First-principles data

* antipolar orthorhombic HfO$_2$ (Pbca) with 3.12 cat.% La, 3.12 cat.% Sc and charge-compensating oxygen vacancies (1.56% of O sites), stress-free, one quasi-random Hf30LaScO63 cell: r²SCAN+rVV10 (remark: not checked against measurements) computed band-gap energy (counting any defect levels) 4.2 eV
* α-cristobalite SiO$_2$(101) surface with 4.9 single silanol groups per nm², C atom (in C9H17N2O3Zr; bonded to 3 H and N; one of 3 alike) of the adsorbed product of the step O-Zr(C5H5)(NMe2)2* + O3 → O-Zr(C5H5)(NMe2)(NMeCH2-OOOH)* (earlier: ZrCp(NMe2)3 binds at O-H and loses NMe2 as HNMe2), coverage 0.61 per nm²: r²SCAN ΔSCF on r²SCAN+rVV10 geometries (remark: its lab check passed, but had no case like this; the product may have lower forms) C 1s binding energy (referenced to the vacuum level of the adsorbate-free surface, calibrated to one measured line) 291.12 eV
* Si$_2$H$_6$/Si(100)-(2×1)-Cl (one Cl bonded to each dimer atom), coverage 0.85 per nm², reacted: split into SiH3Cl (with Cl from the surface, unbound) and SiH3 (on Si), 1 Si-Si bond opened: rev-vdW-DF2//r²SCAN+rVV10 (remark: not checked against measurements; other products may be lower) reactive adsorption energy from the gas (negative if exothermic) -0.46 eV
* cleavage of the Si-H bond in Si(OH)F$_2$-H by aqueous F⁻, 3 further explicit waters, etchant at 1 mol/L, associative path: r²SCAN-D4/SMD//B3LYP-D4 (remark: this method missed its lab check) ΔG$_{RC}$ relative to isolated reactants (T = 25 °C) 6.7 kJ/mol, relative Gibbs energy of the intermediate adduct (25 °C, separated reactants taken as zero) -15.6 kJ/mol, Gibbs energy of the second transition state relative to the separated reactants (Si-O forms, Si-H breaks and 3 H transfers, 25 °C) 63.0 kJ/mol, relative Gibbs energy of the post-reaction complex (25 °C, separated reactants as zero) -106.3 kJ/mol
* gas-phase dissociative electron attachment e⁻ + InMe2(AsH3) → InMe(AsH3)⁻ + CH3: B2GP-PLYP-D3(BJ)//ωB97X-D3(BJ) (remark: not checked against measurements) 0 K thermochemical limit for the reaction 0.95 eV
* third transition state in the aqueous cleavage of the Si-O bond of Si(OSi(OH)3)2F-OSi(OH)3 (a cluster model of SiO2) by water (helped by H3PO4), 3 further explicit waters, etchant at 1 mol/L, associative path; at this point: H transfer: B3LYP-D4/C-PCM d(Si–O) for the bond to the leaving group 1.891 angstrom, absolute value of the imaginary frequency 527 cm⁻¹
* bixbyite indium oxide (Ia-3, cubic), titanium at the indium position, C2-symmetric In site, charge +1, no free-carrier scattering: PBEsol (partly with r²SCAN force constants) + T-matrix and Boltzmann transport (remark: the same calculation in r2SCAN missed its lab check on dopants that give free carriers; the defect's scattering is probably a little low) defect concentration at which κ$_{latt}$(300 K) is 10% below its defect-free value 1.8e+20 cm^-3
* reaction Ta((CH3)3CN)(N(CH3)2)3* → Ta(CH3C(CH2)(CH3)N)(N(CH3)2)3* + H* on Al-terminated Al3Ta(110): harmonic transition-state theory on rev-vdW-DF2 (remark: this method missed its lab check on barriers) log10(k$_f$/s⁻¹) at 200 °C 0.0, log10(k$_f$/s⁻¹) at 300 °C 2.2, log10(k$_f$/s⁻¹) at 400 °C 3.8, log10 k$_b$ (s⁻¹ per site, unit coverages) at 300 °C 2.7, log10 of the reaction probability per gas-surface collision at 300 °C 0.0
* oxygen vacancy in TiN(001)/amorphous HfO$_2$/TiN(001) capacitor stack with 5.2 nm⁻² of additional oxygen, 2.1 Å from the electrode's outer plane at interface 1, at a site bonded to 1 Hf + 1 Ti, 8.6×10¹³ per cm²: PBEsol (remark: one site in one model) number of electrons transferred from the defect to the electrode (Bader) 0.74
* slab model of the tetragonal ZrO$_2$ (100) surface (P42/nmc, free-standing, 8 cation layers), indexed on a 3.6 × 3.6 × 5.2 Å cell, with 1 H2O taken up on each face per 37 Å² cell: LDA on r²SCAN+rVV10 geometries (remark: the same calculation in r2SCAN+rVV10 missed its lab check; it may have no barrier to the lower form; only metastable) specific surface energy (mean of both faces, relative to the crystal and free H2O at 0 K) 0.8 J/m2
* hexagonal Y-Ni-In compound YNiIn (P-62m, hexagonal), r2SCAN structure: LAK + Boltzmann transport with a constant mean free path (remark: the same calculation in r2SCAN missed its lab check; so anisotropic that a polycrystal's value can lie far from the mean) low-field Hall coefficient R$_0$ for H ∥ a at T = 295 K 1.04 ×10⁻¹⁰ m³/C, R$_H$ (ordinary, B → 0, B ∥ c, T = 295 K, negative if electron-like) 4.82 ×10⁻¹⁰ m³/C, directionally averaged low-field Hall coefficient R$_0$ at T = 295 K 2.30 ×10⁻¹⁰ m³/C
* isolated neutral Tc–Ru diatomic system, lowest electronic state found, relative to the separate atoms: scalar-relativistic ωB97M-V (remark: not checked against measurements) interaction energy at a separation of 0.7 Å 913.3 eV, interaction energy at a separation of 0.8 Å 531.1 eV, interaction energy at a separation of 0.9 Å 308.1 eV, interaction energy at a separation of 1 Å 181.2 eV, interaction energy at a separation of 1.1 Å 106.8 eV, interaction energy at a separation of 1.2 Å 62.23 eV
* Al$_2$O$_3$ on InGaZnO$_4$ (both amorphous), O atom (bonded to 4 Al at 1.77 to 2.11 Å; 4.1 Å from the defect's centre; 4.5 Å into the amorphous Al2O3 from the interface) at an O vacancy (charge +2; 0.4 Å into the amorphous Al2O3 from the interface) in a stack: r²SCAN ΔSCF on HSE06 geometries (remark: atoms' shifts narrowly missed their lab check; one small model of the interface; includes a wider rearrangement of the stack; atoms move off their sites; the band offset between the layers probably has the wrong sign) O 1s core-level shift with respect to the mean binding energy in the interior of a-InGaZnO$_4$ without the defect 1.37 eV
* the reaction MoBr* + H* → Mo* + HBr* on Si-terminated Mo3Si(110): r²SCAN+rVV10//rev-vdW-DF2 (remark: the same calculation in rev-vdW-DF2 missed its lab check; only an estimate, as no saddle converged) activation barrier from reactants adsorbed at infinite separation 2.04 eV
* the reaction N2H4* → NH2NH* + H* on Ru(0001) precovered with 1.9 acac per nm², 1.59 nm² cell, acac: acetylacetonate: harmonic transition-state theory on rev-vdW-DF2 (remark: this method missed its lab check on clean surfaces' barriers; the barrier may be far too high, as the path may not begin at the reactant's lowest pose; any barrier to entering the layer is left out) log10(s$_r$) at 300 °C, with s$_r$ the reactive sticking coefficient without blocking by the layer 0.0
* surface reaction CH$_2$OH_ads → CH$_2$_ads + OH_ads over Mo(321): harmonic transition-state theory on rev-vdW-DF2 (remark: this method missed its lab check on barriers) log10(k$_f$/s⁻¹) at 200 °C 10.5, log10(k$_f$/s⁻¹) at 300 °C 10.9, log10(k$_f$/s⁻¹) at 400 °C 11.2, log10 k$_b$ (s⁻¹ per site, unit coverages) at 300 °C -5.7
* clean (110) surface of NiAl, surface Al atom (bonded to 6 Ni and 2 Al, and to O of the adsorbate; 0.2 Å above the adsorbate-free surface's top heavy atom) beside intact adsorbed Si(OEt)4, coverage 1.08 per nm²: RPBE ΔSCF on r²SCAN+rVV10 geometries (remark: its lab check passed, but had no case like this; partly dissociated, with a bond stretched by over 18%; its calibration, in a metal, may not carry over) E$_B$(Al 2p3/2) (E$_F$ = 0, calibrated to one experimental line) 72.92 eV
* V_O defect in a stack of a-HfO$_2$ sandwiched between Pt(111) electrodes, 5.2 Å from the electrode's outer plane at interface 2, in the amorphous HfO2, at a site bonded to 4 Hf, 9.9×10¹³ per cm²: r2SCAN (remark: one site in one model; the charge is unsure) stable charge state for E$_F$ at the electrode Fermi level 2 e
* (Zn, O)-codoped Al$_{0.75}$Sc$_{0.25}$N in the layered hexagonal structure (buckling fixed at zero, 2.08% cation and 2.08% anion substitution, respectively), stress-free, one quasi-random Al35Sc12ZnN47O cell: r²SCAN+rVV10 mean Al charge state from Bader partitioning, positive for electron loss 2.52 e, mean Sc charge state from Bader partitioning, positive for electron loss 1.88 e, mean Zn charge state from Bader partitioning, positive for electron loss 1.16 e, mean N charge state from Bader partitioning, positive for electron loss -2.35 e, mean O charge state from Bader partitioning, positive for electron loss -1.59 e
* bare TiN(100) slab, tricarbonyl(trimethylenemethane)ruthenium adsorbed on a full inhibitor layer of hexafluoroacetylacetone (enol) (bound by Hhfac → C5HO2F6* + ½ H2; 2.8 per nm²), less one molecule per cell,, 1.78 nm² cell: transition-state theory on optB88-vdW//r²SCAN+rVV10 (remark: not checked against measurements; its electronic state is in doubt; with estimated vibrations) activation energy for molecular desorption from the Arrhenius equation at 250 °C 0.69 eV, log10 of the molecular desorption rate constant in s⁻¹ at 150 °C 9.3, log10 of the molecular desorption rate constant in s⁻¹ at 250 °C 10.9, log10 of the molecular desorption rate constant in s⁻¹ at 350 °C 12.0
* Ir(CH$_2$CHCH$_2$)(CO) adsorbed on Si-terminated IrSi(011) (axes b < a < c): optB88-vdW//rev-vdW-DF2 (remark: the same calculation in rev-vdW-DF2 missed its lab check) E$_f$ (vs. Ir(s), CH$_4$(g), H$_2$O(g), H$_2$(g)) 3.30 eV
* bare AlN(10-10), Al atom (bonded to 3 Cl, and to 2 N and Al of the surface) of intact adsorbed AlCl3, coverage 1.08 per nm²: r²SCAN ΔSCF on r²SCAN+rVV10 geometries (remark: its lab check passed, but had no case like this; its calibration, in a metal, may not carry over; at best metastable, as a reacted form is lower) Al 2p3/2 binding energy (referenced to the vacuum level of the adsorbate-free surface, calibrated to one measured line) 80.26 eV
* asymmetric 56° (1 0 2)/(-4 3 -2) bicrystal boundary in NiSi (MnP prototype): r²SCAN + Landauer transport (remark: this method missed its lab check on pure metals' clean boundaries; a lower structure may exist; may not be converged) RA product 2.58 fΩ m², electron reflection coefficient R (mean), (1 0 2) side incidence 59.2 %, electron reflection coefficient R (mean), (-4 3 -2) side incidence 61.8 %, area-normalised Landauer conductance, G/A 0.2344 ×10¹⁵ S/m²
* antipolar orthorhombic (Pbca) ZrO2 with Sc on 3.12% of the cation sites and Ta on 3.12% of the cation sites, stress-free, one quasi-random Zr30ScTaO64 cell: LDA (remark: not checked against measurements) energy referenced to the polar Pca21 structure -13.5 meV per formula unit
* the aqueous cleavage of the Si-O bond of Si(OH)2F-OSiH3 (a cluster model of SiO2) by HF, 3 further explicit waters, etchant at 1 mol/L, associative path: PBE0-D3(BJ)/SMD//B3LYP-D4 (remark: this method missed its lab check; in ωB97M-V/SMD it lies below a neighboring minimum, so is no barrier from that side) ΔG of TS2 vs. separated reactants (H transfer, 25 °C) 32.6 kJ/mol
* fluorinated α-Al2O3(0001), with 10.2 F per nm², reaction Al* + 3 F* + 2 Hhfac(g) → Al vacancy + AlF(hfac)2(g) + 2 HF(g) at a top Al atom (originally bonded to 3 F and 3 O), in a rebuilt form of the surface, 1.37 nm² cell: RPBE//r²SCAN+rVV10 (remark: r2SCAN+rVV10 missed its lab check on which materials etch; the starting site has a lower form; the surface has many rebuilt forms, and lower ones may exist) overall energy of reaction per atom etched 2.38 eV
* hexagonal La-Ir compound La$_7$Ir$_3$ (P6$_3$mc, hexagonal), r2SCAN structure: LAK + Boltzmann transport with a constant mean free path (remark: the same calculation in r2SCAN missed its lab check) n$_H$(295 K) from the magnitude of the mean Hall coefficient 1.87 ×10²² cm⁻³, Hall mobility at 295 K divided by the mean free path in nm 1.18 cm²/Vs
* freestanding (01-12)-oriented α-Ga$_2$O$_3$ (corundum structure, R-3c) film 7 cation layers thick, indexed on a 5.0 × 5.0 × 13.4 Å cell, bare: r²SCAN+rVV10 (remark: not checked against measurements) ⟨M–O⟩ bond length of 3-coordinated O at the lower-vacuum-level termination 1.94 angstrom, average Bader charge of 3-fold cation-coordinated oxygen at the lower-vacuum-level surface -1.26 e, ⟨M–O⟩ bond length of 4-coordinated O at the lower-vacuum-level termination 2.02 angstrom, average Bader charge of 4-fold cation-coordinated oxygen at the lower-vacuum-level surface -1.29 e
* gaseous Al(nBu)Cl2, name: butyldichloroaluminium: B2GP-PLYP-D3(BJ)//ωB97X-D3(BJ) ionization energy without geometry relaxation 10.17 eV, adiabatic ionisation energy 9.14 eV
* InGaZnO4 (P2/m), interstitial O next to interstitial O, with its cations ordered, in its lowest form at each charge: DD-r²SCAN (remark: the pair may not be bound; not checked against measurements) lowest eigenvalue of the elastic dipole tensor in charge state 0 (positive for lattice expansion) 16.8 eV, intermediate eigenvalue of the elastic dipole tensor in charge state 0 (positive for lattice expansion) 21.7 eV, largest eigenvalue of the defect force-dipole tensor at charge 0 (positive when the defect expands the lattice) 30.2 eV
* splitting of CH$_3$CH* into CH$_3$* and CH* on the Al$_3$Ti(110) surface with aluminum as the outermost layer: rev-vdW-DF2 r‡(C–C), breaking bond 2.17 angstrom, magnitude of the TS imaginary frequency with the slab atoms held fixed 519 cm⁻¹, net adsorbate charge at the transition state from Bader analysis -1.76 e, ΔZPE‡ (forward) -0.08 eV
* the gas-phase reaction Al(CH3CH(CH2)CH3)2Cl → AlCl + CH3CH(CH3)CH2CH2CH(CH3)CH3: r²SCAN-D4//PBE0-D3(BJ) (remark: not checked against measurements) enthalpy of reaction at 298 K 113.3 kJ/mol